Calculated properties

ferroelectric orthorhombic HfO₂, (Sc_Hf + Si_Hf) complex, charge -2, spin 1/2, about C1 symmetry, nucleus: O with 1 Si at 1.69 Å, 1 Sc at 2.13 Å and 1 Hf at 2.17 Å, 1.69 Å from the atom with the most spin / HSE06 (remark: the electron may be partly the host's own; the sign means little, as η is near 1) / quadrupole coupling eQVzz/h of ¹⁷O -3.04 MHz / field-gradient asymmetry η 0.98